{"compound": "B2 W0.5Mo0.5", "space_group": "Pm-3m", "method": "AM05", "atomic volume [Å3/atom]": 15}
{"compound": "hexagonal Li3P", "method": "DFT-PBEsol", "CBM effective mass [m₀]": 0.29}
{"compound": "Zn3CaSe3Te", "space_group": "R3m", "method": "DFT-PBEsol", "remark": "doubtful: the cell is unstable against strain in DFT", "c11 [GPa]": 56.87, "c12 [GPa]": 53.26, "c13 [GPa]": 31.65, "c33 [GPa]": 97.32, "c44 [GPa]": -112.2}
{"compound": "AgW7", "space_group": "C2/m", "method": "DFT (r2SCAN)", "dimensionless electron–phonon coupling λel-ph": 0.318, "electron mean free path λ (300 K) [nm]": 9.393}